Calculated properties

Compound	Functional	Remark	Ea from the adsorbed reactant [eV]
CH3CHOH(ads) → CH2CHOH(ads) + H(ads) on the Ru(0001) surface	RPBE//rev-vdW-DF2	-	0.60
BCl2(ads) → BCl(ads) + Cl(ads) on the Mo(111) surface	rev-vdW-DF2	this method missed its lab check	0.08